* Co3CuNi4 [Cm]: HISS magnetic moment per atom 1.2 μB per atom